According to DFT (LDA), a Mn dopant on a Ta site (MnTa) in Ta2NbC3 (Immm) (doped with 25% manganese) has a density of states within about 0.4 eV of the Fermi level of 0.457 states/eV per atom, a spin polarisation near the Fermi level of 6.76 %, a net spin moment of the cell of 2.401 μB and a largest spin moment on one atom of 2.183 μB.
According to SevenNet-0 (machine-learned potential), the ordered W0.5Mo0.5N (11-20) surface (P3m1) (8.7 Å thin film) has a surface energy of 1.05 J/m².
At the PBE+D3(BJ) level, a neutral Cl vacancy (VCl) (site 3 of 3) in ordered MgCl1.5Br0.5 (P3m1) (24 atoms per supercell) shows a mean outward shift of the defect site's first shell of neighbours of -0.039 Å and a largest shift of a host atom of 0.040 Å.
At the PET-MAD-S 1.6 (machine-learned potential) level, the K4BePAs (11-20) surface (R3m) (11.3 Å thin film) shows a surface energy of 0.35 J/m².
According to DFT-PBE, a Si dopant on a P site (SiP) (site 2 of 2) in ordered GaP0.875As0.125 (F-43m) (doped with 7.14% silicon) has a lattice constant a of 11.09 Å, a mean distance from the doped site to its 4 nearest neighbours of 2.404 Å and a change in volume per atom of 0.513 %.
At the DFT-PBEsol level, GeSiCSn (R3m) shows a density of states within about 0.2 eV of the Fermi level of 0.056 states/eV per atom.
At the DFT-PBE level, a W dopant on a Nb site (WNb) in HfNbCN (R3m) (1/7 substitution) shows a density of states within about 0.4 eV of the Fermi level of 0.320 states/eV per atom.
According to DFT (LDA), Nb3Sb (P42/mmc) (under -2.4% of biaxial strain in the (001) plane) has a lattice constant a of 5.078 Å and a lattice constant c of 5.291 Å.
According to DFT-PBE, the neutral Se self-interstitial (Se_i) in ordered PbS0.5Se0.5 (R-3m) (28 atoms per supercell) has a largest shift of a host atom of 1.152 Å.
At the DFT-PBEsol level, Nb4C3N2 (C2/m) shows a calculated band gap of 0.00 eV.
According to SCAN, the (001) facet of gallium bismide (GaBi) (P4/nmm) (4.7 Å thin film) (remark: doubtful) has a density of states within about 0.2 eV of the Fermi level of 0.329 states/eV per atom.
According to DFT-PBEsol, Al substituting for Zn in MgZnO2 (Pmn21) (1 in 8) has a lattice constant a of 3.259 Å, a lattice constant b of 5.471 Å, a lattice constant c of 5.545 Å, a mean distance from the doped site to its 4 nearest neighbours of 1.802 Å and a change in volume per atom of 0.077 %.
At the DFT (r2SCAN) level, a neutral C vacancy (VC) in YLuB4C4 (P4/m) (vs. pure elements, 40 atoms/cell) shows a defect formation energy of 3.57 eV.
According to PBEsol+D3(BJ), a free-standing 2D crystal of ordered In0.75Ga0.25Te (Pm) (2-layer) (remark: doubtful) has an ionization potential of 5.11 eV.
At the DFT-PBEsol level, the AlB2-type vanadium diboride (11-20) surface (P6/mmm) (4.5 Å thin film) shows a density of states within about 0.2 eV of the Fermi level of 0.517 states/eV per atom.
At the DFT-PBE level, Ga4In4As3PSb4 (P3m1) shows a volume of 29.4 Å³ per atom.